DFT results

- calcium silver fluoride (CaAg2F5) (No. 60): r2SCAN states at the Fermi level 0.13 per eV per atom
- mercury molybdenum chloride (HgMoCl5) (No. 2): r2SCAN+U+rVV10 sizes of spin moments (with spin-orbit coupling, Mo) 2.09 μB
- RuRh6Pt (P4/mmm): r2SCAN states at Fermi level with spin-orbit coupling 1.12 per eV per atom, cohesive energy with spin-orbit coupling 5.36 eV/atom
- Co7Ge3 (C2/m): r2SCAN states at the Fermi level per eV per atom of its element (Co 3d) 0.59, states at the Fermi level per eV per atom of its element (Ge 4s) 0.042, states at the Fermi level per eV per atom of its element (Ge 4p) 0.18
- intermetallic LaPdAl5 (No. 123): r2SCAN mean Bader basin volume (La) 21.7 Å³, mean Bader basin volume (Pd) 34.3 Å³, mean Bader basin volume (Al) 16.2 Å³
- titanium gallium carbide (Ti3GaC) (No. 47): r2SCAN electrons per atom (filled shells, C 2p) 3.4, band centre from the Fermi level (filled shells, C 2p) -3.83 eV
- intermetallic Y6Ni2Ir (No. 71): r2SCAN resistivity times mean free path along worst axis 46.1 ×10⁻¹⁶ Ω m²
- intermetallic HfZr5Zn6 (No. 65): r2SCAN interband ε2 (3 eV) 16, interband ε2 (5 eV) 6.3